According to harmonic transition-state theory on r²SCAN+rVV10//rev-vdW-DF2, the reaction Ti(CH3)2Cp2* → Ti(CH3)2(Cp)* + (Cp)* on Si-terminated C54-TiSi2(111) (remark: the same calculation in rev-vdW-DF2 missed its lab check on barriers; the surface itself rearranges; a much lower path may exist; DFT didn't follow the whole path) has a log10 of the backward rate constant in s⁻¹ (300 °C, per site at unit coverages) of 3.5.
According to harmonic transition-state theory on optB88-vdW//rev-vdW-DF2, the reaction AlClI3* → AlClI2* + I* on Al-terminated Al3Ta(110) (remark: the same calculation in rev-vdW-DF2 missed its lab check on barriers) has a log10 of the backward rate constant in s⁻¹ (300 °C, per site at unit coverages) of 5.8.
According to harmonic transition-state theory on r²SCAN+rVV10//rev-vdW-DF2, SiHCl₃(ads) → SiCl₃(ads) + H(ads) on CoSi(100) with mixed Co/Si termination (remark: the same calculation in rev-vdW-DF2 missed its lab check on barriers; it probably has a faster way to split; an earlier saddle may be higher; the slab's lower magnetic state isn't used; further bonds break past the saddle) has a log10 of the backward rate constant in s⁻¹ (300 °C, per site at unit coverages) of 8.5 and a log10 of the reaction probability per collision from the gas (300 °C) of 0.0.
At the harmonic transition-state theory on RPBE//rev-vdW-DF2 level, CH₂CCHC(CH₂)O* ⟶ CH₂CCHCCH₂* + O* at the Si-terminated (011) facet of PtSi (lattice constants b < a < c) (remark: the surface itself rearranges) shows a log10 of the backward rate constant in s⁻¹ (300 °C, per site at unit coverages) of 3.6.
According to harmonic transition-state theory on optB88-vdW//rev-vdW-DF2, the reaction Ni(CH2CHCH2)(Cp)* → Ni(CH2CHCH2)* + (Cp)* on Al/Ni-terminated NiAl(110) precovered with 12.8 Al per nm² (0.94 nm² surface supercell) (remark: the same calculation in rev-vdW-DF2 missed its lab check on clean surfaces' barriers; the surface itself rearranges; DFT didn't follow the whole path) has a log10 of the backward rate constant in s⁻¹ (300 °C, per site at unit coverages) of -11.2.
At the harmonic transition-state theory on RPBE//rev-vdW-DF2 level, the reaction RuO(cymene)* → Ru(cymene)* + O* on Ru(10-15) (cymene: p-cymene) (remark: the barrier may be far too high, as the path may not begin at the reactant's lowest pose) shows a log10 of the backward rate constant in s⁻¹ (300 °C, per site at unit coverages) of 4.2.
At the harmonic transition-state theory on r²SCAN+rVV10//rev-vdW-DF2 level, the reaction Ti(C2H4)CpCl2* → TiCpCl2* + C2H4* on Al-terminated γ-TiAl(110) (remark: the same calculation in rev-vdW-DF2 missed its lab check on barriers; the energy of spin polarization is rev-vdW-DF2's; the slab's lower magnetic state isn't used) shows a log10 of the backward rate constant in s⁻¹ (300 °C, per site at unit coverages) of 4.0.
According to harmonic transition-state theory on RPBE//rev-vdW-DF2, CH₃CH₂CH₃(ads) → CH₃CH₂CH₂(ads) + H(ads) on the Ir(111) surface has a log10 of the backward rate constant in s⁻¹ (300 °C, per site at unit coverages) of 7.7 and a log10 of the reaction probability per collision from the gas (300 °C) of -12.4.
According to harmonic transition-state theory on RPBE//rev-vdW-DF2, the surface reaction H₂O(ads) + Cl(ads) → HCl(ads) + OH(ads) on Ni-terminated δ-Ni₂Si(100) in the b < a < c setting has a log10 of the backward rate constant in s⁻¹ (300 °C, per site at unit coverages) of 12.2.
According to harmonic transition-state theory on RPBE//rev-vdW-DF2, the elementary step CH₃CH₂CH₂CH₃* + * → CH₃CH₂CH₂CH₂* + H* on NbSi₂(101̄2) with Si termination (remark: the surface itself rearranges) has a log10 of the backward rate constant in s⁻¹ (300 °C, per site at unit coverages) of 0.1 and a log10 of the reaction probability per collision from the gas (300 °C) of -17.4.
At the harmonic transition-state theory on optB88-vdW//rev-vdW-DF2 level, the reaction HF* → F* + H* on Rh(111) precovered with 13.9 F per nm² (1.01 nm² cell) (remark: the same calculation in rev-vdW-DF2 missed its lab check on clean surfaces' barriers; an adsorbed atom has sunk below the surface; the products may have a lower form, or attract) shows a log10 of the backward rate constant in s⁻¹ (300 °C, per site at unit coverages) of 13.1.
At the harmonic transition-state theory on rev-vdW-DF2 level, I atom transfer from adsorbed SiFI to the Si-terminated (112) surface of tetragonal MoSi₂, leaving SiF* (remark: this method missed its lab check on barriers; the surface itself rearranges) shows a log10 of the backward rate constant in s⁻¹ (300 °C, per site at unit coverages) of 9.5.
According to harmonic transition-state theory on RPBE//rev-vdW-DF2, the surface reaction Mo(C₂H₅)Cl₃(ads) + H(ads) → MoCl₃(ads) + C₂H₆(ads) on Mo(110) (remark: further bonds break past the saddle) has a log10 of the backward rate constant in s⁻¹ (300 °C, per site at unit coverages) of 7.8.
According to harmonic transition-state theory on RPBE//rev-vdW-DF2, the reaction Al(CH3CH(CH2)CH3)3Cl* + ScCp2* → Sc(CH3CH(CH2)CH3)Cp2* + Al(CH3CH(CH2)CH3)2Cl* on Al/Sc-terminated Al3Sc(111) (remark: a pose with a barely broken bond is lower) has a log10 of the backward rate constant in s⁻¹ (300 °C, per site at unit coverages) of -3.3.
At the harmonic transition-state theory on optB88-vdW//rev-vdW-DF2 level, O atom transfer from adsorbed WOCl₂ to the Si-terminated (112) surface of tetragonal WSi₂, leaving WCl₂* (remark: the same calculation in rev-vdW-DF2 missed its lab check on barriers; the surface itself rearranges) shows a log10 of the backward rate constant in s⁻¹ (300 °C, per site at unit coverages) of 2.1.
According to harmonic transition-state theory on rev-vdW-DF2, the reaction Cu(P(CH3)3)(acac)* + H* → Cu(P(CH3)3)* + Hacac* on Al-terminated θ-CuAl2(001) (Hacac: acetylacetone (enol), acac: acetylacetonate) (remark: this method missed its lab check on barriers; the barrier may be far too high, as the path may not begin at the reactant's lowest pose; probably too high; only an estimate, as no saddle converged) has a log10 of the backward rate constant in s⁻¹ (300 °C, per site at unit coverages) of 3.1.
At the harmonic transition-state theory on RPBE//rev-vdW-DF2 level, Ir(CH₂CHCH₂)₂(ads) → Ir(CH₂CHCH₂)(CH₂CHCH)(ads) + H(ads) on IrAl(110) with mixed Al/Ir termination shows a log10 of the backward rate constant in s⁻¹ (300 °C, per site at unit coverages) of 3.0.
According to harmonic transition-state theory on RPBE//rev-vdW-DF2, the reaction SiF3I* → SiF3* + I* on Si-terminated CoSi2(111) has a log10 of the backward rate constant in s⁻¹ (300 °C, per site at unit coverages) of -2.3 and a log10 of the reaction probability per collision from the gas (300 °C) of -11.9.
According to harmonic transition-state theory on RPBE//rev-vdW-DF2, the reaction Al(CH3)Br* → Al(CH3)* + Br* on W(110) has a log10 of the backward rate constant in s⁻¹ (300 °C, per site at unit coverages) of 8.6.
According to harmonic transition-state theory on optB88-vdW//rev-vdW-DF2, *Mo(NH₃)Br₂ → *MoBr₂ + *NH₃ on β-Mo₂N(001) (Mo/N-terminated) (remark: the same calculation in rev-vdW-DF2 missed its lab check on barriers; the program warned about an electronic state) has a log10 of the backward rate constant in s⁻¹ (300 °C, per site at unit coverages) of 4.8.
At the harmonic transition-state theory on rev-vdW-DF2 level, Si₃H₈* → SiH₃SiH₂* + SiH₃* on Si-terminated IrSi(011) (lattice parameters b < a < c) (remark: this method missed its lab check on barriers; an adsorbate has partly split; it probably has a faster way to split; only an estimate, as no saddle converged) shows a log10 of the backward rate constant in s⁻¹ (300 °C, per site at unit coverages) of -11.9.
At the harmonic transition-state theory on rev-vdW-DF2 level, the reaction SiCl2OCH(CH2N(CH3)2)(CH3)* → dmap* + SiCl2* on Ni/Si-terminated NiSi(010) (axes b < a < c) (dmap: 1-dimethylamino-2-propoxide) (remark: this method missed its lab check on barriers) shows a log10 of the backward rate constant in s⁻¹ (300 °C, per site at unit coverages) of 5.6.